When missing O atom near the interface of amorphous SiO₂ with amorphous InGaZnO₄, atomistic model 2 (site with 1 Ga, 2 In and 1 Zn neighbors in amorphous InGaZnO₄, 2.1 Å away from interface 2) is calculated with hybrid DFT (HSE06) (remark: one site in one model; shallow levels aren't counted; a lower structure may be missing), the stable charge across the gap of amorphous InGaZnO4 is 2 e.